A C atom (in C5H16NSi, which has no bond to the surface; bonded to 3 H and Si; C-Si 1.86 Å) of reacted SiMe3(NMe2) (turned into C5H16NSi (with H from the slab, with no bond to the surface)) on α-quartz-type SiO₂(101̄0) with a vicinal silanol density of 7.6 per nm² (coverage 0.76 per nm²) was studied in PBEsol ΔSCF on r2SCAN+rVV10 geometries (remark: its lab check passed, but had no case like this; other products may be lower), where its BE(C 1s) relative to E_vac of the surface prior to adsorption (single-line experimental calibration) equals 290.98 eV.

Within PBEsol, Al-site Ar impurity at the 60° dislocation (b = 1/2⟨110⟩) in cubic aluminium (Al) (Fm3̄m) (Burgers vector 1/2⟨110⟩, line along ⟨110⟩, glide plane (111), one defect per 8.5 Å of line) (remark: the same calculation in r2SCAN missed its lab check) is found to have a dislocation binding energy Eb (Eb > 0 means attraction) of 0.99 eV.

Cu(hfac)(vtms) adsorbed on Al-terminated θ-CuAl2(001) precovered with 1.6 hfac per nm² (1.83 nm² cell, hfac: hexafluoroacetylacetonate, vtms: vinyltrimethylsilane, SiC5H12) was studied in RPBE//rev-vdW-DF2 (remark: the same calculation in rev-vdW-DF2 missed its lab check on clean surfaces; the surface itself rearranges; the layer rearranges into a higher form than its reference, and a lower one may exist), where its adsorbate binding energy (negative = attractive) equals 0.38 eV.

Within PBEsol, the band of the rock of CH2 bonded to C and Ru (mixed with the bend of OH bonded to two Al; twist of CH2 bonded to C and Ru; the 3rd highest in wavenumber of 3 such; one mode per cell) at the reacting site after the step Ru(dmbd)(CO)3 → Ru(dmbd)(CO)2* + CO (dmbd = 2,3-dimethylbutadiene) on hydroxylated α-Al₂O₃(0001) slab bearing 15.3 bridging OH per square nanometer of surface (1.4 nm² cell) (remark: such values missed their lab check in r2SCAN+rVV10; the product may have lower forms) is found to have a harmonic frequency of 747 cm^-1.

Within rev-vdW-DF2, solid Ga2(C12H27O4Si)2(Me)4 (C12H27O4Si has SMILES CC(C)(C)O[Si]([O-])(OC(C)(C)C)OC(C)(C)C) (molecular crystal, space group Pnn2, 2 formula units per primitive cell, hypothetical packing copied from the Al analogue) is found to have an average Ga-O bond distance of 2.004 Å, an average Ga-C bond distance of 1.970 Å, an intermolecular d_min(C···H) of 2.72 Å, a shortest intermolecular d(H···H) of 2.23 Å and a shortest intermolecular d(C···C) of 3.71 Å.

Within r2SCAN, Ag impurity at the Σ7 (321)[1̄11] symmetric tilt grain boundary of face-centered cubic Ir (substituting for Ir 1.4 Å from the boundary plane, one solute atom per 0.83 nm²) (remark: this method missed its lab check) is found to have an energy change on moving the solute from a substitutional site in bulk Ir to the segregation site of -0.41 eV.

Within r2SCAN, a Nᵢ-V_Al pair in trigonal Cu₂Al₃ (P3̄m1) (vacancy on the 2d Al site, in a hole beside the vacant site) (remark: not checked against measurements; a lower pair with a displaced host atom isn't counted; only metastable, as the same atoms are lower as a pair) is found to have a defect formation energy relative to the lowest-energy N site at the Cu-rich limit where a native defect becomes spontaneous of 1.22 eV, a defect formation energy relative to the lowest-energy N site at the Al-rich limit where a native defect becomes spontaneous of 1.94 eV and a formation energy relative to the most stable N site, at the midpoint of the chemical potential range of 1.54 eV.

Mo_Ga in β-gallium sesquioxide (on the Ga site with 6 O neighbours at a mean 2.00 Å, net spin 1 μB at charge +2 and 2 μB at charge +1) was studied in HISS (remark: the host also self-traps holes; such values missed their lab check), where its emission linewidth at 0 K for hole capture by the +1 charge state equals 0.55 eV.

Pt at one N site 4.3 Å deep in the TiN(100) slab was studied in r2SCAN+rVV10 on rescaled rev-vdW-DF2 geometries (remark: the same calculation in rev-vdW-DF2 missed its lab check on pure metals), where its substitution energy of Pt for N, Pt from solid Pt, N returned to gaseous NH₃ minus 3/2 H₂ equals 6.60 eV.

Within HSE06, Pt_Al in monoclinic Al₇BN₈ (Cm) (an ordered alloy, on the 4b site with 4 N neighbours at a mean 1.90 Å) is found to have a no-phonon line energy for hole trapping by the defect in charge state -1 of 2.58 eV, a Franck–Condon relaxation energy on hole trapping by the -1 charge state of 1.11 eV, a mean energy of the phonons coupled to hole capture by a centre of charge -1 of 50 meV, a Huang–Rhys factor (lower bound) for hole capture in the -1 charge state of 22.3, a classical hole capture barrier (q = -1) of 0.48 eV and a luminescence band maximum for radiative capture of a hole by the defect with charge -1 of 1.47 eV.

A Lu_Hf-Si_Hf pair in monoclinic hafnium(IV) oxide (P2₁/c) (charge 0, spin 1/2, about C1 symmetry, nucleus: Lu with 7 O at 2.13 to 2.85 Å, part of the defect, 4.64 Å from the atom with the most spin) was studied in r2SCAN on HSE06 geometries (remark: a lower, rearranged state exists; the isotropic part lacks core polarization), where its isotropic hyperfine constant a_iso of lutetium-175 equals 9.84 MHz and its anisotropic ¹⁷⁵Lu hyperfine constant b (A∥ = a + 2b) equals 3.43 MHz.

Within PBEsol, an ordered alloy formed by replacing 1 out of every 16 Cu atoms with Ni in copper (Cu) (Fm3̄m) (neutral Cu15Ni cell of symmetry Im-3m, in tension along [110], other stresses relaxed) (remark: not checked against measurements; earlier instabilities weren't tested) is found to have an ideal tensile strength σ_ideal at the first Cauchy stress maximum of 6.03 GPa, an engineering tensile strain at peak stress of 7.5 % and a Δσ_ideal/σ_ideal(pure host) of 6.3 %.

An O atom (bonded to 1 In, 2 Ga and 1 Zn; 3.92 Å from the defect) at interstitial H (charge -1; as a hydroxyl; nearest metals In at 2.6 Å, Zn at 2.6 Å, In at 2.7 Å, Ga at 2.8 Å and Ga at 3.0 Å) in amorphous mixed oxide of indium, gallium and zinc in the atomic proportions 3:2:1 was studied in LAK on r2SCAN geometries (remark: such values missed their lab check; a learned potential made the glass; it may ionize in a larger cell; metals trap two of the electrons, and in HSE06 such forms are almost never as stable as charge +1), where its ¹⁷O quadrupolar coupling constant C_Q equals -2.46 MHz.

An O atom (neighbours In at 2.08 Å (which has 5 O), In at 2.19 Å (5 O), In at 2.22 Å (4 O), In at 2.43 Å (5 O); 3.19 Å from the defect) at an O vacancy (charge +1; the missing O was bonded to 2 In and 1 Ga; nearest metals In at 1.8 Å, In at 2.2 Å, Ga at 2.8 Å, In at 3.2 Å and In at 3.5 Å) in amorphous mixed oxide of indium, gallium and zinc in the atomic proportions 10:1:1 was studied in HSE06 on r2SCAN geometries (remark: a learned potential made the glass; it may ionize in a larger cell; this form is never the stable one in HSE06), where its s-projected atomic spin population (PAW sphere) equals 0.007 electrons and its atomic p spin population (PAW sphere) equals 0.077 electrons.

Within rev-vdW-DF2, SiClI2 adsorbed on Ni/Si-terminated NiSi(010) (axes b < a < c) is found to have a net Bader charge of the adsorbate of -0.30 e, a ΔΦ (after minus before adsorption) at one adsorbate per 1.16 nm² of -0.25 eV and a highest harmonic vibrational frequency of the adsorbate of 511 cm^-1.

gaseous BMe2(NH3) (name: amminedimethylboron) was studied in binary-encounter-Bethe (BEB) theory on Hartree-Fock orbitals with an ωB97M-V threshold (remark: this method missed its lab check), where its maximum of the total ionization cross section σ_ion(E) for electron collisions equals 12.3 Å².

Within rev-vdW-DF2, the reaction Al(EtCp)Cl* → Al(EtCp)* + Cl* on Al-terminated Ni2Al3(10-11) (remark: this method missed its lab check) is found to have a forward activation barrier from the adsorbed reactant of 0.19 eV.

Within HSE06-D3(BJ)//r2SCAN+rVV10, the reaction Cu* + Cl* + PMe3(g) → Cu vacancy + CuCl(PMe3)(g) at a top Cu atom (originally bonded to 3 Cl) on CuCl(110) surface (1.60 nm² cell) (remark: not checked against measurements; the whole slab distorted, so it may not be the real surface) is found to have a total reaction energy per atom removed of 0.59 eV.

Within HSE06, W on Ga's site with added H near the interface of amorphous SiO2 on β-Ga2O3(-201) (2.6 Å into the β-Ga2O3 from interface 1) (remark: one site in one model; this method missed its lab check) is found to have a Fermi-contact term A_iso for W-183, atom of highest spin density, q = +2 of -95.3 MHz.

An ordered monolayer of the silanetriol C11H26O4Si (O-H* + R-Si(OH)3 → O-Si(OH)2R* + H2O, R = 11-hydroxyundecyl) on (0001) face of 4H-SiC fully covered with OH, one on each surface Si atom (4.07 molecules per nm², 1 per cell) was studied in r2SCAN+rVV10 on rev-vdW-DF2 geometries (remark: not checked against measurements; on the hexagonally stacked one of this polytype's two terraces; the silanes aren't cross-linked), where its grafting energy per molecule from the vapour onto the ungrafted surface (favourable when negative) equals -1.42 eV.

Within DD-r2SCAN, an Al_Zr-C_O pair in monoclinic zirconium(IV) oxide (in its lowest form at each charge) (remark: the supercell may bias an open shell's anisotropy; not checked against measurements) is found to have a strain derivative of the defect formation energy, dE_f/dε, for biaxial tension in the (001) plane, q = +2, EF at the VBM of -69 meV/% and a dE_f/dε (uniaxial stress ∥ [100], tensile ε > 0, q = +2, EF = E_VBM) of -30 meV/%.

Within r2SCAN, an O atom (bonded to 1 In, 1 Ga and 1 Zn; 3.79 Å from the defect) at an O vacancy holding two H (charge +2; as one H on metal and a hydroxyl; the missing O was bonded to 2 Ga and 1 Zn; nearest metals Ga at 1.8 Å, Ga at 1.9 Å, Zn at 2.6 Å, Zn at 3.2 Å and Ga at 3.4 Å) in amorphous mixed oxide of indium, gallium and zinc in the atomic proportions 1:3:6 (remark: not checked against measurements; a learned potential made the glass; without the cell's charged background, about 0.2 eV higher per unit of positive charge; with the core hole its sign may differ) is found to have an O 1s binding energy shift in the initial-state approximation, relative to the O mean in the pristine film of -0.24 eV and a defect-induced initial-state shift in the O 1s binding energy of the same atom of 0.07 eV.

Within rev-vdW-DF2, CH3 adsorbed on Si-terminated tetragonal WSi2(112) precovered with 4.8 CH3 per nm² (1.24 nm² cell) (remark: this method missed its lab check on clean surfaces) is found to have an adsorbate binding energy (negative = attractive) of -1.56 eV and an adsorption energy difference from the bare surface (positive if weaker) of 1.34 eV.

Within r2SCAN+rVV10 with HSE06 band edges, interstitial W in cristobalite-like GeSe2 (I-42d) (remark: a lower state may be missing; spin-orbit coupling matters here, and is left out; less sure for a partly filled d or f shell) is found to have a charge-state transition level (+2/+1) referenced to the VBM of 0.95 eV, a charge-state transition level (+2/+1) under the CBM of 1.43 eV, a charge-state transition level (+1/0) referenced to the VBM of 1.24 eV, a charge-state transition level (+1/0) under the CBM of 1.14 eV, a charge-state transition level (−2/−3) referenced to the VBM of 1.95 eV and a charge-state transition level (−2/−3) under the CBM of 0.42 eV.